Simulation summary

Crystal & Space group & Case & Theory & Remark & Result \\
\hline
gaseous SnCl3I & - & name: trichloroiodotin & ωB97M-V without VV10//ωB97X-D3(BJ) & - & dipole moment μ 1.42 D \\
InGaZnO$_4$ in the amorphous state & - & O atom (neighbours Zn at 1.93 Å (which has 4 O), Zn at 1.97 Å (4 O), Zn at 2.10 Å (4 O), In at 2.10 Å (5 O); 2.32 Å from the defect) at an O vacancy holding one H (charge -1; as H on metal; the missing O was bonded to 1 Ga and 3 Zn; nearest metals Zn at 1.8 Å, Zn at 1.9 Å, Zn at 2.0 Å, Ga at 3.0 Å and In at 3.3 Å) & LAK ΔSCF on r²SCAN geometries & not checked against measurements; a learned potential made the glass; it may ionize in a larger cell; metals trap two of the electrons, and in HSE06 such forms are almost never as stable as charge +1; without the cell's charged background, about 0.2 eV higher per unit of positive charge & O 1s core-level shift (CLS) from the mean O binding energy in the pristine film -0.90 eV \\
amorphous indium gallium zinc oxide with an atomic ratio of In:Ga:Zn = 1:4:1 & - & Ga atom (bonded to 4 O; 3.26 Å from the defect) at interstitial H (charge -1; as H on metal; nearest metals In at 1.9 Å, In at 2.0 Å, Zn at 2.8 Å, In at 2.9 Å and Ga at 3.2 Å) & LAK on r²SCAN geometries & such values missed their lab check; a learned potential made the glass; usually not the lowest form at this charge; the sign means little, as η is near 1 & gallium-71 quadrupolar coupling C_Q -14.3 MHz \\
fluorine-functionalized amorphous Al$_2$O$_3$ at a coverage of 7.2 F/nm² & - & reaction F* + aniline → NHPh* + HF, 1.11 nm² supercell, gas pressure 10 Pa & transition-state theory on ωB97M-V//r²SCAN+rVV10 & r2SCAN+rVV10 missed its lab check on sticking probabilities; one patch of a glass that a learned potential made; the slab has a lower form & decadic logarithm of the reverse reaction rate constant, k in s⁻¹, at 250 °C 11.9; decadic logarithm of the reaction probability per incident molecule at 250 °C -7.9 \\
one Mo atom on a free-standing pristine PtSe$_2$ monolayer with the octahedral 1T structure & - & - & RPBE on r²SCAN+rVV10 geometries & not checked against measurements; a trap on the path costs more to leave & trans-sheet penetration energy barrier measured from the as-landed position 0.02 eV \\
decomposition of surface-bound BI$_3$ to surface-bound BI$_2$ and iodine adatom on Cu(111) & - & - & RPBE//rev-vdW-DF2 & not checked against measurements & reaction energy with each species adsorbed separately -0.55 eV \\
reaction 1/2 [NiCl2]2(g) + 1/2 SiH2Cl2(g) → Ni(s) + 1/2 SiCl4(g) + HCl(g) & - & - & r²SCAN+rVV10//rev-vdW-DF2 & this method missed its lab check, putting depositions too far uphill & electronic energy change of the reaction, ΔE -1.35 eV; free energy of reaction, ΔG$_r$, at 200 °C and a partial pressure of 1 bar for each gas -1.42 eV; free energy of reaction, ΔG$_r$, at 300 °C and a partial pressure of 1 bar for each gas -1.43 eV; free energy of reaction, ΔG$_r$, at 400 °C and a partial pressure of 1 bar for each gas -1.44 eV \\
surface reaction Al(CH$_3$)$_2$I_ads → Al(CH$_3$)I_ads + CH$_3$_ads over Mo(321) & - & - & harmonic transition-state theory on optB88-vdW//rev-vdW-DF2 & the same calculation in rev-vdW-DF2 missed its lab check on barriers; the saddle is mainly another motion than the bond's breaking; a reactant or product has no intact minimum; further bonds break past the saddle & log10(k$_f$/s⁻¹) at 200 °C 12.7; log10(k$_f$/s⁻¹) at 300 °C 12.7; log10(k$_f$/s⁻¹) at 400 °C 12.8; reactive sticking coefficient at 300 °C (log10) 0.0 \\
interstitial O$_2$ molecule in a-GaZnO with Ga:Zn = 1:1 & - & charge 0, as a triplet O2 molecule, with O bonded to no metal, and O bonded to Zn at 2.39 Å & DFT-r2SCAN & a learned potential made the glass & distance between the two bonded oxygen atoms 1.212 Å; highest local vibrational mode frequency of the defect (harmonic, frozen host) 1524 cm-1; mean atoms-in-molecules (AIM) charge of that oxygen -0.07 e \\
reaction Ru(acac)(CO)* → Ru(acac)* + CO* on Ru(0001) & - & acac: acetylacetonate & harmonic transition-state theory on RPBE//rev-vdW-DF2 & - & log10(k$_f$/s⁻¹) at 200 °C 3.5; log10(k$_f$/s⁻¹) at 300 °C 5.0; log10(k$_f$/s⁻¹) at 400 °C 6.0; log₁₀(k_−1/s⁻¹), reverse step, per site with θ = 1 for each reacting adsorbate, T = 300 °C 4.1 \\
a regular Si-Si bond near the interface of SiO2 on Si0.75Ge0.25(001) strained to Si & - & 1.6 Å into the Si0.75Ge0.25 from interface 1, total charge 0, reaction: among the atoms of Si-Si + H2O, a step that breaks Si-Si and O-H and forms Si-O, Si-H and Si-O & DFT-r2SCAN & one path at one site in one model; a more direct path may be much lower; not checked against measurements & energy of the transition state with respect to the neutral site plus free H$_2$O 2.03 eV \\
Si & #227 & struck Si lattice atom, E$_{PKA}$ = 20.6 eV, one run, T = 0 K, 144 atoms, CN = 4 (Si), initial velocity along [-0.17 -0.23 1], 39° off the PKA→bonded neighbor vector, impact parameter b = 1.5 Å to Si 1.8 Å ahead & r²SCAN molecular dynamics & - & PE at 37.35 fs, referenced to the perfect lattice 10.95 eV; PE at 56.64 fs, referenced to the perfect lattice 13.76 eV; PE at 84.35 fs, referenced to the perfect lattice 16.97 eV \\
zinc blende SiC & - & zirconium substitutional on carbon & DD-RSH-CAM & - & minimum Zr–C interatomic distance in charge state +1 2.32 Å; Δr(Zr) from the lattice site, q = +1 0.98 Å; minimum Zr–Si interatomic distance in charge state 0 2.34 Å; Δr(Zr) from the lattice site, q = 0 1.01 Å \\
bare Pt(111) & - & O atom (in ClMoO2; bonded to Mo) of the adsorbed product of the step MoO2Cl2 → MoO2Cl* + Cl*, coverage 0.94 per nm² & RPBE ΔSCF on r²SCAN+rVV10 geometries & not checked against measurements; the program warned about the relaxation's electronic state; the product may have lower forms & O 1s binding energy shift relative to O bonded to Mo in gas-phase MoO$_2$Cl$_2$ (work function of the adsorbate-free surface added) -2.99 eV \\
the gas-phase dissociation AlH2(NH3) → AlH2 + NH3 & - & - & CCSD(T)//ωB97X-D3(BJ) & not checked against measurements & D_0 0.99 eV \\
TiN & #225 & uniaxial strain ε$_{zz}$, z ⊥ (111), ε$_{xx}$ = ε$_{yy}$ = ε$_{xy}$ = 0 & DFT-r2SCAN & past the first instability in r2SCAN & tensile Cauchy stress σ at a strain of 33% 97.0 GPa; tensile Cauchy stress σ at a strain of 36% 100.1 GPa; tensile Cauchy stress σ at a strain of 39% 102.3 GPa; tensile Cauchy stress σ at a strain of 42% 103.6 GPa; tensile Cauchy stress σ at a strain of 45% 104.1 GPa; tensile Cauchy stress σ at a strain of 48% 103.6 GPa \\
monoclinic ZrO2 & P21/c & C on O's site next to a vacancy of O, charge -1, spin 1/2, on the O site with 4 Zr at a mean 2.21 Å and the O site with 3 Zr at a mean 2.09 Å, about C1 symmetry, nucleus: Zr with 6 O at 2.04 to 2.28 Å, with the most spin & PBEsol on HSE06 geometries & not checked against measurements & quadrupole interaction constant eQV_zz/h for zirconium-91 -51.4 MHz \\
Al3Sc & Pm-3m & P trapped at a vacancy of Al, P next to 4 Sc and 8 Al, including the vacancy's formation, P taken from PH3 with release of H2, removed Al referred to the pure element & RPBE on rescaled r²SCAN geometries & not checked against measurements & energy of solution ΔE$_{sol}$ (ZPE not included) 0.51 eV; E$_{sol}$ incl. r2SCAN ZPE 0.31 eV \\
Ta at the Σ5 (310)[001] symmetric tilt grain boundary in fcc Rh & - & one solute atom per 0.91 nm² & DFT-PBEsol & only its sign in r2SCAN was checked against measurements & Rice-Wang change in work of separation per solute atom, solute at its most stable site on either fracture surface (negative if embrittling) -0.15 eV \\
amorphous In-Ga-Zn oxide (In:Ga:Zn = 2:2:1) & - & O atom (bonded to 2 In, 1 Ga and 1 Zn at 1.90 to 2.19 Å), defect-free, quenched sample 5 & DFT-r2SCAN & such values missed their lab check; a learned potential made the glass & ¹⁷O C_Q 1.78 MHz; EFG asymmetry parameter η 0.74 \\
gaseous Ni(acac)⁺ & - & triplet, cation of: (acetylacetonato)nickel & B2GP-PLYP-D3(BJ)//ωB97X-D3(BJ) & the singlet is spin-contaminated, so the true gap may differ much & electronic energy of the singlet state with respect to the triplet state 0.35 eV \\
amorphous Si$_3$N$_4$ with surface densities of 4.3 NH$_2$ and 4.3 NH per nm² & - & reaction [C6H4N3]* + HfCp(NMe2)3 → NMe2* + [C6H4N3]Hf(C5H5)(NMe2)2 (HfCp(NMe2)3 = (cyclopentadienyl)tris(dimethylamido)hafnium) at a full inhibitor layer of benzotriazole (bound by benzotriazole + NH2* → C6H4N3* + NH3; 3.4 per nm²), less one molecule per cell,, 1.16 nm² supercell & r²SCAN+rVV10 & one patch of a glass that a learned potential made; the slab has a lower form & Bader charge on the reacting Si atom in the transition state 3.05 e; Bader charge on the reacting Hf atom in the transition state 2.38 e \\
amorphous In-Ga-Zn oxide (In:Ga:Zn = 1:2:1) & - & O vacancy holding one H (charge 0; as H on metal; the missing O was bonded to 1 In and 2 Ga; nearest metals In at 1.7 Å, Ga at 1.8 Å, In at 2.7 Å, Ga at 2.8 Å and Ga at 3.3 Å) & DFT-HSE06 & not checked against measurements; a learned potential made the glass; it may ionize in a larger cell & excess energy over the mean of the next higher and next lower charge states (positive means never the ground state) 1.04 eV \\
single substitutional Sb impurity in the surface plane of Ta(110) & - & - & BEEF-vdW on rescaled rev-vdW-DF2 geometries & the same calculation in rev-vdW-DF2 missed its lab check on pure metals & reaction energy of Sb-for-Ta substitution by SbH$_3$ gas, with 3/2 H$_2$(g) and solid Ta as by-products -3.05 eV; energy of segregation from the corresponding site 4.6 Å deep to this site (negative if favorable) -1.58 eV \\